Calculated properties

[DFT (r2SCAN)] NaCu2S2 (P-3m1, #164): magnetic moment = 0.00 μB/atom